Simulation summary

Crystal; Symmetry; System; Method; Result
BaSbF5; Pbcm; T = 300 K; r²SCAN; "phonon frequency below which 50% of the heat is carried 31 cm-1; phonon frequency below which 90% of the heat is carried 286 cm-1"
AgSb2O6; C2/m; -; PBEsol+U; "electronic contribution to the dielectric constant 9.45; ε_ionic 6.30; n 3.07; Δn 1.067; below-bandgap Fresnel reflectance 0.259; αe 20.4 Å³ per formula unit"
ZrTiMoO6; Pc; -; r2SCAN+U and HSE06; elastic modulus c46 -1.1 GPa
Sr2FeGaO5; Cmc21; -; r2SCAN+U and HSE06; "longitudinal e_max 0.54 C m⁻²; piezoelectric coefficient d33 maximized over crystal orientation 3.6 pC/N; largest shear component of the piezoelectric strain tensor 5.5 pC/N; magnitude of the hydrostatic piezoelectric strain constant 3.1 pC/N; longitudinal g_max 29.9 mV m/N; highest electromechanical coupling constant K² (thickness mode) 1.8 %"
Cu2CdSiTeS3; Cm; -; r²SCAN; "Fröhlich coupling constant αh 0.81; dimensionless Fröhlich coupling strength for conduction electrons 0.37"
SrBiCuOSe2; P21/m; -; r²SCAN; static k value 28.7
Ca4BiAsO; I4mm; -; r²SCAN; "avg. on-site spring constant k of Ca 85 N/m; avg. on-site spring constant k of Bi 78 N/m; avg. on-site spring constant k of As 75 N/m; avg. on-site spring constant k of O 119 N/m"
monoclinic Ag3VO4; -; -; r²SCAN; "centre of the most intense infrared absorption band 744 cm-1; IR intensity of the most intense mode 1691 km/mol; summed IR intensity ΣI_IR 4834 km/mol; ωLO,max 827 cm-1"
AsPO5; P212121; -; r²SCAN; "mean linear CTE at 300 K 5.3 ppm/°C; average linear CTE (300–1000 K) 7.1 ppm/°C; fully quasi-harmonic thermal expansion coefficient at 300 K 5.3 ppm/°C; Gruneisen constant at 300 K 0.79; thermal pressure coefficient γV at 300 K 1.8 MPa/K; zero-point volume expansion 0.93 % of volume"
CoSbP; P21/c; -; HSE06 with spin–orbit coupling; "Seebeck coefficient along the most conductive principal axis at 300 K without doping 195 uV/K; Seebeck coefficient along the most conductive principal axis at 600 K without doping 159 uV/K; Seebeck coefficient along the most conductive principal axis at 900 K without doping 160 uV/K; Seebeck coefficient S of the undoped material at 300 K along the axis of second-highest conductivity 492 uV/K; Seebeck coefficient S of the undoped material at 600 K along the axis of second-highest conductivity 297 uV/K; Seebeck coefficient S of the undoped material at 900 K along the axis of second-highest conductivity -186 uV/K"
BaSbO2Cl; Cmcm; at 600 K; r²SCAN; "Λ_median of heat-carrying phonons 7.6 nm; median group velocity of heat-carrying phonons 2.3 km/s; median relaxation time of heat-carrying phonons 4.2 ps"
MnTaMoO6; P42nm; -; r2SCAN+U and HSE06; static k value 60.4